Computed values

According to r2SCAN+rVV10 shifted to the HSE06 gap, Ca2ZnSb2 (space group Cmc2_1) has a refractive index at long wavelengths of 3.32, an electronic permittivity of 11.0, a refractive index at 589 nm of 4.08, a birefringence at long wavelengths of 0.096, a birefringence at 589 nm of 0.268 and an onset of direct absorption at 1 per μm of 1.06 eV.

According to r2SCAN+rVV10 shifted to the HSE06 gap, BaSn2S3 (space group P2_1/m) has a refractive index at long wavelengths of 2.85, an electronic permittivity of 8.13, a refractive index at 589 nm of 3.32, a birefringence at long wavelengths of 0.106, a birefringence at 589 nm of 0.176 and an onset of direct absorption at 1 per μm of 2.19 eV.

According to r2SCAN+rVV10 shifted to the HSE06 gap, C16H19IO3S (space group P-1) has a refractive index at long wavelengths of 1.78, an electronic permittivity of 3.16, a refractive index at 589 nm of 1.82, a birefringence at long wavelengths of 0.298, a birefringence at 589 nm of 0.342 and a Abbe number of 25.

At the r2SCAN shifted to the HSE06 gap + spin-orbit coupling level, PbCd4O5 (space group I4/m) shows a refractive index at long wavelengths of 2.53, an electronic permittivity of 6.39, a refractive index at 589 nm of 2.96, a birefringence at long wavelengths of 0.082, a birefringence at 589 nm of 0.462 and an onset of direct absorption at 1 per μm of 2.33 eV.

At the r2SCAN shifted to the HSE06 gap level, K3OsH7 (space group Fmm2) shows a refractive index at long wavelengths of 1.79, an electronic permittivity of 3.19, a refractive index at 589 nm of 1.82, a birefringence at long wavelengths of 0.025, a birefringence at 589 nm of 0.034 and a Abbe number of 30.

At the r2SCAN+rVV10 shifted to the HSE06 gap level, Tl2NbSCl5 (space group I4mm) shows a refractive index at long wavelengths of 2.24, an electronic permittivity of 5.02, a refractive index at 589 nm of 2.37, a birefringence at long wavelengths of 0.126, a birefringence at 589 nm of 0.178 and an onset of direct absorption at 1 per μm of 3.26 eV.

At the r2SCAN shifted to the HSE06 gap level, chalcopyrite CuGaS2 shows a refractive index at long wavelengths of 2.58, an electronic permittivity of 6.63, a refractive index at 589 nm of 2.81, a birefringence at long wavelengths of 0.016, a birefringence at 589 nm of 0.019 and an onset of direct absorption at 1 per μm of 2.26 eV. As measured, it has a refractive index of 2.67 (chalcopyrite), an electronic permittivity of 6.15 (chalcopyrite) and a size of the birefringence of 0.0057 (ne < no).

According to r2SCAN+U shifted to the HSE06 gap, Li2UBr6 (space group C2/m) has a refractive index at long wavelengths of 1.85, an electronic permittivity of 3.41, a refractive index at 589 nm of 1.90, a birefringence at long wavelengths of 0.052, a birefringence at 589 nm of 0.061 and a Abbe number of 23.

According to r2SCAN+rVV10 shifted to the HSE06 gap, C4H14Na2O9S4 (space group Pc) has a refractive index at long wavelengths of 1.63, an electronic permittivity of 2.65, a refractive index at 589 nm of 1.64, a birefringence at long wavelengths of 0.062, a birefringence at 589 nm of 0.068 and a Abbe number of 52.

At the r2SCAN+rVV10 shifted to the HSE06 gap level, Rb2SnTeS2 (space group C2/m) shows a refractive index at long wavelengths of 2.11, an electronic permittivity of 4.46, a refractive index at 589 nm of 2.25, a birefringence at long wavelengths of 0.313, a birefringence at 589 nm of 0.439 and an onset of direct absorption at 1 per μm of 2.83 eV.

According to r2SCAN shifted to the HSE06 gap + spin-orbit coupling, TlCaBiI6 (space group P312) has a refractive index at long wavelengths of 2.37, an electronic permittivity of 5.60, a refractive index at 589 nm of 2.88, a birefringence at long wavelengths of 0.005, a birefringence at 589 nm of 0.072 and an onset of direct absorption at 1 per μm of 2.14 eV.

According to r2SCAN+rVV10 shifted to the HSE06 gap, Nb3ICl7 (space group P3m1) has a refractive index at long wavelengths of 2.57, an electronic permittivity of 6.62, a refractive index at 589 nm of 2.20, a birefringence at long wavelengths of 0.410, a birefringence at 589 nm of 0.100 and an onset of direct absorption at 1 per μm of 1.30 eV.